First-principles data

crystal	system	functional	remark	deuterium kinetic isotope effect (kH/kD) for the backward reaction at 125 °C	deuterium kinetic isotope effect (kH/kD) for the backward reaction at 400 °C
vacant O site near the boundary between non-crystalline Al2O3 and non-crystalline In3GaZn2O8	2.2 Å into the amorphous Al2O3 from interface 1, total charge +1, reaction: H in the O vacancy → the vacancy + H on a nearby anion	r2SCAN + harmonic transition-state theory	one path at one site in one model; an end point may not be fully relaxed; more than one step, with one saddle converged; the products have a lower arrangement; only H's modes are counted; no tunnelling; not checked against measurements	4.6	2.5
a Si dangling bond (backed by two Si and one O) near the interface of HfO2/SiO2 on Si(001)	0.6 Å into the Si from interface 1, the upper (001) face of Si against SiO2, total charge 0, reaction: Si-H + H2O → Si-OH + H2	r2SCAN + harmonic transition-state theory	one path at one site in one model; the products have a lower arrangement; only H's modes are counted, with one too many at the saddle; no tunnelling; not checked against measurements	0.6	0.8
regular Ge-O bond near the interface of GeO2 on Ge(001)	1.4 Å into the amorphous GeO2 from interface 1, total charge 0, reaction: Ge-O + HF → Ge-F + H-O	r2SCAN + harmonic transition-state theory	one path at one site in one model; may include a change elsewhere in the stack; the bonds that change differ from those named; more than one step, with one saddle converged; only H's modes are counted, with one too many at the saddle; no tunnelling; not checked against measurements	1.1	1.0
SiO2 on Si0.75Ge0.25(001) with the in-plane lattice parameter of the Si0.75Ge0.25 fixed to that of Si	Si dangling bond (backed by two Si and one Ge, a centre of the Pb family) near the interface, 0.9 Å into the Si0.75Ge0.25 from interface 1, total charge -1, reaction: Si-H + H in a bond of the channel → bare Si + H2	r2SCAN + harmonic transition-state theory	one path at one site in one model; the bonds that change differ from those named; the products have a lower arrangement; only H's modes are counted; no tunnelling; the same calculation in HSE06 missed its lab check	3.3	2.5
Si₂Ge≡Si• defect at a HfO2/SiO2 dielectric on Si0.75Ge0.25(001) pseudomorphic to Si	0.4 Å into the Si0.75Ge0.25 from interface 1, the upper (001) face of Si0.75Ge0.25 against SiO2, total charge +1, reaction: Si-H + H on an anion → bare Si + H2	r2SCAN + harmonic transition-state theory	one path at one site in one model; only H's modes are counted; no tunnelling; the same calculation in HSE06 missed its lab check	2.3	2.2
a regular O atom near the interface of amorphous Al2O3 on amorphous InGa3Zn2O8	6.5 Å into the amorphous InGa3Zn2O8 from interface 2, total charge +1, reaction: O-H → H on another O, sought towards the channel's middle	r2SCAN + harmonic transition-state theory	one path at one site in one model; only H's modes are counted; no tunnelling; not checked against measurements	3.7	2.4
vacant O site near the boundary between non-crystalline Al2O3 and non-crystalline InGaZn4O7	1.9 Å into the amorphous Al2O3 from interface 1, total charge +2, reaction: H in the O vacancy + H on a nearby anion → the vacancy + H2	r2SCAN + harmonic transition-state theory	one path at one site in one model; only H's modes are counted; no tunnelling; not checked against measurements	2.9	2.3
vacant O site near the boundary between non-crystalline Al2O3 and non-crystalline InGaZnO4	2.4 Å into the amorphous InGaZnO4 from interface 1, total charge +2, reaction: H in the O vacancy + H on a nearby anion → the vacancy + H2	r2SCAN + harmonic transition-state theory	one path at one site in one model; only H's modes are counted, with one too many at the saddle; no tunnelling; not checked against measurements	1.3	1.2
Si dangling bond with two C back-bonds and one N back-bond near the nitridated SiO₂/4H-SiC(112̄0) interface	0.6 Å into the 4H-SiC from interface 2, total charge -1, reaction: Si-H → H in one of that atom's back bonds	r2SCAN + harmonic transition-state theory	one path at one site in one model; the bonds that change differ from those named; only H's modes are counted; no tunnelling; the same calculation in HSE06 missed its lab check	2.3	1.7
regular O site near the interface between amorphous In2O3 and amorphous HfO2 on top of it	1.3 Å into the amorphous In2O3 from interface 1, total charge +1, reaction: O-H → H on another O, sought towards the channel's middle	r2SCAN + harmonic transition-state theory	one path at one site in one model; only H's modes are counted; no tunnelling; not checked against measurements	3.6	2.3
vacant O site near the boundary between non-crystalline SiO2 and non-crystalline InGaZnO4	6.4 Å into the amorphous InGaZnO4 from interface 1, total charge 0, reaction: the O vacancy + H2 → 2 H on its cations	r2SCAN + harmonic transition-state theory	one path at one site in one model; may include a change elsewhere in the stack; only H's modes are counted, with one too many at the saddle; no tunnelling; not checked against measurements	1.0	1.0
As dangling bond with one As, one Ga and one In back-bond near the Al2O3/As-terminated In0.5Ga0.5As(001) interface	1.3 Å into the In0.5Ga0.5As from interface 1, the upper As-terminated (001) face of In0.5Ga0.5As against Al2O3, total charge +1, reaction: As-H + H on an anion → bare As + H2	r2SCAN + harmonic transition-state theory	one path at one site in one model; a lower spin state wasn't relaxed; only H's modes are counted; no tunnelling; not checked against measurements	3.3	2.5
an O vacancy near the interface of amorphous HfO2 on amorphous InGaZn4O7	1.8 Å into the amorphous InGaZn4O7 from interface 1, total charge +1, reaction: H in the O vacancy → the vacancy + H on a nearby anion	r2SCAN + harmonic transition-state theory	one path at one site in one model; the products have a lower arrangement; only H's modes are counted; no tunnelling; not checked against measurements	4.3	2.5
dangling bond on an N atom bonded to two Si and one Ga, near Si3N4/polar-Al0.25Ga0.75N interfaces	1.5 Å into the amorphous Si3N4 from interface 1, the metal face, (0001), of Al0.25Ga0.75N against Si3N4, total charge 0, reaction: N• + H2 → N-H + H	r2SCAN + harmonic transition-state theory	one path at one site in one model; the released atom ends up bonded, not free; more than one step, with one saddle converged; only H's modes are counted; no tunnelling; not checked against measurements	8.9	3.5
Ga DB backed by three N atoms near the Al0.25Ga0.75N(0001)/Al2O3 interface	0.9 Å into the Al0.25Ga0.75N from interface 1, the Ga face, (0001), of Al0.25Ga0.75N against Al2O3, total charge 0, reaction: Ga-H + HF → Ga-F + H2	r2SCAN + harmonic transition-state theory	one path at one site in one model; an end point may not be fully relaxed; the products have a lower arrangement; only H's modes are counted, with one too many at the saddle; no tunnelling; not checked against measurements	1.2	1.2
vacant O site near the boundary between non-crystalline ZrO2 and non-crystalline SiO2	2.0 Å into the amorphous ZrO2 from interface 1, total charge +1, reaction: H in the O vacancy → the vacancy + H on a nearby anion	r2SCAN + harmonic transition-state theory	one path at one site in one model; the products have a lower arrangement; only H's modes are counted; no tunnelling; not checked against measurements	5.1	2.7